DFT results

With RPBE, we obtain for ZrO2 (zirconium oxide) in P4_2/nmc (tetragonal structure, in shear on (010) along [100], other stresses relaxed) a true shear stress (at 1.4% shear strain) of 1.95 GPa, a true shear stress (at 3.5% shear strain) of 4.83 GPa and a true shear stress (at 7% shear strain) of 9.40 GPa.
Calculations on TaN (tantalum nitride) in P-6m2 (WC-type structure, under a constant hydrostatic pressure of 8 GPa, in shear on (0001) along [1-100], other stresses relaxed, stress and strain counted from the hydrostatic state) with r2SCAN meta-GGA yield a true shear stress (at 1.4% shear strain) of 3.78 GPa, a true shear stress (at 3.5% shear strain) of 9.39 GPa, a true shear stress (at 7% shear strain) of 18.3 GPa, a true shear stress (at 10.5% shear strain) of 25.9 GPa, a true shear stress (at 14% shear strain) of 30.9 GPa and a true shear stress (at 16.4% shear strain) of 31.8 GPa.
With RPBE, we obtain for GaAs in F-43m (under a constant hydrostatic pressure of 8 GPa, in shear on (111) along [11-2], other stresses relaxed, stress and strain counted from the hydrostatic state) a true shear stress (at 1.4% shear strain) of 0.49 GPa, a true shear stress (at 3.5% shear strain) of 1.14 GPa, a true shear stress (at 7% shear strain) of 2.12 GPa, a true shear stress (at 10.5% shear strain) of 2.94 GPa, a true shear stress (at 14% shear strain) of 3.59 GPa and a true shear stress (at 17.5% shear strain) of 4.09 GPa.
With DFT (PBEsol), we obtain for C in Fd-3m (in shear on (001) along [110], other stresses relaxed) (remark: past the first instability in r2SCAN) a true shear stress (at 21% shear strain) of 95.8 GPa, a true shear stress (at 22% shear strain) of 96.2 GPa and a true shear stress (at 22.8% shear strain) of 95.6 GPa.
Calculations on RuAl intermetallic in Pm-3m (in shear on (123) along [11-1], other stresses relaxed) with RPBE yield a true shear stress (at 1.4% shear strain) of 1.25 GPa, a true shear stress (at 3.5% shear strain) of 3.16 GPa, a true shear stress (at 7% shear strain) of 6.39 GPa, a true shear stress (at 10.5% shear strain) of 9.64 GPa, a true shear stress (at 14% shear strain) of 12.7 GPa and a true shear stress (at 17.5% shear strain) of 15.1 GPa.
Calculations on an ordered substitutional alloy with Y occupying 1/8 of the Al sites in AlN (aluminum nitride) in P6_3mc (wurtzite structure, neutral Al7YN8 cell of symmetry P3m1, in shear on (10-10) along [-12-10], other stresses relaxed) with r2SCAN meta-GGA yield a true shear stress (at 1.4% shear strain) of 1.30 GPa, a true shear stress (at 3.5% shear strain) of 3.22 GPa, a true shear stress (at 7% shear strain) of 6.11 GPa, a true shear stress (at 10.5% shear strain) of 8.53 GPa, a true shear stress (at 14% shear strain) of 10.4 GPa and a true shear stress (at 17.5% shear strain) of 11.9 GPa.
With RPBE, we obtain for CoSi2 (cobalt silicide) in Fm-3m (fluorite-type structure, in shear on (001) along [100], other stresses relaxed) (remark: past the first instability in r2SCAN) a true shear stress (at 24.5% shear strain) of 9.90 GPa, a true shear stress (at 27.3% shear strain) of 10.8 GPa, a true shear stress (at 28% shear strain) of 10.7 GPa, a true shear stress (at 28.9% shear strain) of 10.5 GPa, a true shear stress (at 29.8% shear strain) of 10.1 GPa and a true shear stress (at 31.5% shear strain) of 9.00 GPa.
With RPBE, we obtain for Si in Fd-3m (in shear on (111) along [1-10], other stresses relaxed) a true shear stress (at 1.4% shear strain) of 0.77 GPa, a true shear stress (at 3.5% shear strain) of 1.91 GPa, a true shear stress (at 7% shear strain) of 3.76 GPa, a true shear stress (at 10.5% shear strain) of 5.41 GPa, a true shear stress (at 14% shear strain) of 6.74 GPa and a true shear stress (at 17.5% shear strain) of 7.72 GPa.
Calculations on SrTiO3 in Pm-3m (cubic perovskite structure, in shear on (001) along [100], other stresses relaxed) with RPBE (remark: in r2SCAN the structure is unstable, or nearly so, even before it's strained) yield a true shear stress (at 1.4% shear strain) of 1.48 GPa, a true shear stress (at 3.5% shear strain) of 3.72 GPa, a true shear stress (at 7% shear strain) of 7.46 GPa, a true shear stress (at 10.5% shear strain) of 11.2 GPa, a true shear stress (at 14% shear strain) of 15.0 GPa and a true shear stress (at 17.5% shear strain) of 18.7 GPa.
Calculations on Al in Fm-3m (under a constant hydrostatic pressure of 8 GPa, in shear on (111) along [11-2], other stresses relaxed, stress and strain counted from the hydrostatic state) with r2SCAN meta-GGA yield a true shear stress (at 1.4% shear strain) of 0.78 GPa, a true shear stress (at 3.5% shear strain) of 1.88 GPa, a true shear stress (at 7% shear strain) of 3.45 GPa, a true shear stress (at 10.5% shear strain) of 4.43 GPa and a true shear stress (at 14% shear strain) of 4.97 GPa.
With RPBE, we obtain for HfO2 in P21/c (baddeleyite structure, axes a < b < c, β = 100°, in shear on (011) along [100], other stresses relaxed) a true shear stress (at 9.2% shear strain) of 6.33 GPa and a true shear stress (at 9.6% shear strain) of 6.16 GPa.
Calculations on NiAl in Pm-3m (under a constant hydrostatic pressure of 8 GPa, in shear on (110) along [001], other stresses relaxed, stress and strain counted from the hydrostatic state) with RPBE (remark: past the first instability in r2SCAN) yield a true shear stress (at 21% shear strain) of 17.5 GPa, a true shear stress (at 24.5% shear strain) of 17.7 GPa, a true shear stress (at 28% shear strain) of 17.4 GPa and a true shear stress (at 31.5% shear strain) of 16.7 GPa.
With r2SCAN meta-GGA, we obtain for Ge in Fd-3m (in shear on (111) along [1-10], other stresses relaxed) a true shear stress (at 1.4% shear strain) of 0.65 GPa, a true shear stress (at 3.5% shear strain) of 1.63 GPa, a true shear stress (at 7% shear strain) of 3.17 GPa, a true shear stress (at 10.5% shear strain) of 4.56 GPa, a true shear stress (at 14% shear strain) of 5.65 GPa and a true shear stress (at 17.5% shear strain) of 6.39 GPa.
Calculations on TiN in Fm-3m (in shear on (001) along [100], other stresses relaxed) with RPBE yield a true shear stress (at 1.4% shear strain) of 2.29 GPa, a true shear stress (at 3.5% shear strain) of 5.67 GPa, a true shear stress (at 7% shear strain) of 11.2 GPa, a true shear stress (at 10.5% shear strain) of 16.5 GPa, a true shear stress (at 14% shear strain) of 21.7 GPa and a true shear stress (at 17.5% shear strain) of 26.6 GPa.
Calculations on Rh in Fm-3m (in shear on (111) along [1-10], other stresses relaxed) with RPBE yield a true shear stress (at 15.1% shear strain) of 12.7 GPa and a true shear stress (at 17.5% shear strain) of 12.3 GPa.
With r2SCAN meta-GGA, we obtain for ZrB2 in P6/mmm (AlB2-type structure, in shear on (0001) along [1-100], other stresses relaxed) a true shear stress (at 1.4% shear strain) of 3.59 GPa, a true shear stress (at 3.5% shear strain) of 8.91 GPa, a true shear stress (at 7% shear strain) of 17.4 GPa, a true shear stress (at 10.5% shear strain) of 25.0 GPa, a true shear stress (at 14% shear strain) of 31.4 GPa and a true shear stress (at 17.5% shear strain) of 36.4 GPa.